Calculated properties

Ru4Al7Sb (P-1), close pair
functional: DFT-LDA
remark: doubtful: it includes the strain energy of another functional's geometry
interaction energy of the pair (negative for attraction): -0.288 eV

PbS (P63/mmc), (11-20) surface, 4.1 Å film
functional: HSE06 hybrid DFT
calculated smallest direct gap: 2.426 eV
lab value: bulk PbS (rocksalt, Fm-3m): smallest direct gap = 0.41 eV (300 K, direct)

ZnCd5S2SeTe3 (Cm, No. 8)
functional: DFT (PBEsol)
volume: 28.8 Å³/atom

MnFe3PdNi5 (Pmm2, No. 25)
functional: SevenNet-l3i5 (machine-learned potential)
volume: 11.7 Å³/atom

AuAsO3 (C2/m), (100) surface, 4.8 Å film
functional: HISS+SOC
remark: doubtful: it includes the strain energy of another functional's geometry
surface energy: 0.34 J/m2

TiMo2Al2, (100) thin film, about 10 Å thick (on the ordered crystal's own axes), with Ge for the outermost Al
functional: HSE06 hybrid DFT
work function: 4.38 eV

CuIrIn4 (P4/mmm)
functional: DFT-LDA
bulk modulus: 99 GPa

Y2CuAl3 (Cm), (010) surface, 6.6 Å film
functional: r2SCAN meta-GGA
work function: 3.91 eV

Sr2MgAu4Ge3 (C222, No. 21), In(Ge) (4-fold site), 1 in 9
functional: DFT (PBEsol)
density of states within about 0.4 eV of the Fermi level: 0.439 states/eV per atom

MgRuCoGe (F-43m, No. 216), neutral Ge(Mg), 32-atom cell
functional: DFT (PBEsol)
density of states within about 0.4 eV of the Fermi level: 0.521 states/eV per atom

LaYCd6 (P4/mmm, No. 123)
functional: HSE06 hybrid DFT
density of states within about 0.4 eV of the Fermi level: 0.324 states/eV per atom
shear modulus (Hill average): 26.94 GPa
Young's modulus (Hill average): 69.85 GPa
elastic constant C11: 99.28 GPa
elastic constant C12: 29.22 GPa
elastic constant C13: 44.90 GPa

SrCaAuP (Cm, No. 8)
functional: r2SCAN meta-GGA
remark: doubtful
hole mass (harmonic mean over directions): 1.657 m_e

Ag2SbTe2Se (Cmc21)
functional: MACE-MPA-0 (machine-learned potential)
volume: 32.8 Å³/atom

YZr2N3 (I4/mmm, No. 139), P(N) (next to 1 Y and 5 Zr), 1 in 15
functional: HSE06 hybrid DFT
substitution energy: 2.23 eV

Mg4IrRhGe2 (P-6m2, No. 187), Al(Ge) (next to 3 Ir), 1 in 8
functional: HSE03
density of states within about 0.4 eV of the Fermi level: 0.294 states/eV per atom

CoNi4Cu (P4/mmm, No. 123)
functional: DFT (PBEsol)
volume: 10.5 Å³/atom